Simulation summary

r2SCAN+D4 predicts that AlTeBr7 (P213) has a net spin moment of 0.00 μB/atom.
r2SCAN+rVV10 predicts that NaPo (P63/mmc) has a net spin moment of 0.00 μB/atom.